Simulation summary

HSE06 ΔSCF on r2SCAN+rVV10 geometries gives an O atom (bonded to C and Ti, and to Hf of the surface; one of 3 alike) of intact adsorbed Ti(OMe)4 on hydroxyl-covered monoclinic HfO2(-111) with OH densities of 2.3 nm⁻² (terminal) and 2.3 nm⁻² (bridging) (coverage 0.76 × 10¹⁴ cm⁻²) (remark: its lab check passed, but had no case like this; a bond of the surface opens) an O 1s binding energy (referenced to the vacuum level of the adsorbate-free surface, calibrated to one measured line) of 537.44 eV and an O 1s core-level shift with respect to the substrate line of 2.25 eV.